Calculated properties

corundum-type Mg4Ta2O9 in P-3c1, on the r2SCAN+D4 structure
functional: r2SCAN
remark: of the electrons alone, at long wavelengths
n: 1.90
birefringence: 0.0198